Calculated properties

PBEsol ΔSCF on r2SCAN+rVV10 geometries predicts that a surface Al atom (bonded to F and 4 O, and to Cl of the adsorbate; 1.8 Å below the adsorbate-free surface's top heavy atom) beside intact adsorbed SiMe3Cl on amorphous Al2O3 with 7.2 F per nm² (coverage 0.90 per nm²) (remark: its lab check passed, but had no case like this; one small patch, and a learned potential made the glass; the surface is metastable, as it has a lower form; its calibration, in a metal, may not carry over) has an Al 2p3/2 binding energy (referenced to the vacuum level of the adsorbate-free surface, calibrated to one measured line) of 81.52 eV.